Formula  Symmetry  Case  Method  Result
BiO2  C2/c, #15  under uniaxial strain of +2% in the [001] direction  DFT-PBEsol  static permittivity 29.3
CaLaNi2Si4  Amm2, #38  under biaxial strain of +2% in the (100) plane  DFT-HSE06  calculated band gap 0.00 eV